First-principles data

Si on In's site in wurtzite InN (P63mc) (charge +1) was studied in HSE06, where its Si self-force constant along the softest principal axis equals 24.4 eV/Å², its intermediate principal on-site spring constant k<sub>mid</sub> of silicon equals 24.4 eV/Å² and its on-site force constant of Si along the stiffest direction equals 24.5 eV/Å².